When YTaN$_2$ [P6$_3$/mmc] is calculated with AM05, the DOS near E$_F$ (about ±0.2 eV) is 0.038 states/eV per atom.

We ran r2SCAN+rVV10 on TiPdPt [P6$_3$/mmc] and found that its DOS near E$_F$ (about ±0.2 eV) is 0.723 states/eV per atom.